the Σ7 (21-30) twin boundary in WC-type MoP was studied in PBEsol (remark: not checked against measurements), where its grain boundary energy equals 1.135 J m-2.
the asymmetric 52.2° grain boundary (5 -11 3)/(-5 -9 7) (Σ31) in fcc Al was studied in RPBE (remark: not checked against measurements; sensitive to the k-points), where its grain boundary energy equals 0.44 J m-2.
the Σ19 (331)[1-10] symmetric tilt grain boundary in diamond-cubic Ge was studied in PBEsol (remark: not checked against measurements), where its grain boundary energy equals 0.226 J m-2.
the Σ43 (761)[-111] symmetric tilt grain boundary in fcc Ir was studied in r²SCAN (remark: this method missed its lab check), where its grain boundary energy equals 1.701 J m-2 and its V_exc per unit area equals 0.29 Å.
Within PBEsol, Re (hcp) bicrystal with a (11-21) symmetric tilt boundary, rotation axis [1-100] (remark: the same calculation in r2SCAN missed its lab check; sensitive to the k-points) is found to have a grain boundary energy of 0.254 J m-2.
Within PBEsol, the (42-61) twin boundary in hcp Ru (remark: the same calculation in r2SCAN missed its lab check) is found to have a grain boundary energy of 2.154 J m-2.
Within RPBE, the asymmetric 48.2° grain boundary (5 -7 1)/(-1 -1 1) (Σ15) in CsCl-type NiAl (remark: not checked against measurements) is found to have a grain boundary energy of 1.07 J m-2.
Within RPBE, asymmetric Σ3 (44-5)/(-2-27) tilt boundary about [1-10] in face-centred cubic copper (remark: the same calculation in r2SCAN missed its lab check) is found to have a grain boundary energy of 0.553 J m-2.
Within RPBE, the Σ41 (338)[1-10] symmetric tilt grain boundary in bcc Mo (remark: the same calculation in r2SCAN missed its lab check) is found to have a grain boundary energy of 1.685 J m-2.
the Σ7 (321)[-111] symmetric tilt grain boundary in diamond-cubic Si was studied in r²SCAN (remark: not checked against measurements), where its grain boundary energy equals 0.728 J m-2 and its grain boundary expansion (excess volume per unit area) equals 0.06 Å.
Within RPBE, Zr (hcp) bicrystal with a (20-21) symmetric tilt boundary, rotation axis [1-210] (remark: the same calculation in r2SCAN missed its lab check) is found to have a grain boundary energy of 0.347 J m-2.
Within PBEsol, the Σ43 (335)[1-10] symmetric tilt grain boundary in rock-salt ZrN (remark: not checked against measurements) is found to have a grain boundary energy of 2.496 J m-2.
Within PBEsol, the Σ9 (111)/(-1-15)[1-10] asymmetric tilt grain boundary in rock-salt TiN (remark: not checked against measurements; a lower structure may exist) is found to have a grain boundary energy of 2.542 J m-2.
the Σ21 (541)[-111] symmetric tilt grain boundary in CsCl-type IrAl was studied in RPBE (remark: not checked against measurements), where its grain boundary energy equals 1.088 J m-2.
Within r²SCAN, the Σ3 (110)/(114)[1-10] asymmetric tilt grain boundary in fluorite CoSi2 (remark: not checked against measurements; a lower structure may exist) is found to have a grain boundary energy of 1.163 J m-2 and a V_exc per unit area of 0.19 Å.
Within r²SCAN, the (101)-oriented twin boundary within monoclinic ZrO2 (remark: not checked against measurements; a lower structure may exist) is found to have a grain boundary energy of 0.550 J m-2 and a grain boundary expansion (excess volume per unit area) of 0.10 Å.